{"formula": "3R-molybdenum disulfide", "sg": "#160", "case": "Rh_Mo", "xc": "HSE06", "d_NN(Rh–S) at q = -2 [Å]": 2.28, "off-center displacement of Rh (charge state -2) [Å]": 0.65}